Simulation summary

Crystal & Case & Functional & Remark & Quadrupole coupling C_Q of ¹¹⁵In [MHz] \\
\hline
melt-quenched amorphous InGaZnO$_{4}$ (quench rate 3 K/ps) & In atom (bonded to 5 O at 2.06 to 2.31 Å) (the higher in coupling of 2 such), quenched, defect-free, sample ID 5 & r2SCAN with semicore states & such values missed their lab check, which had only other elements; a learned potential made the glass & 345 \\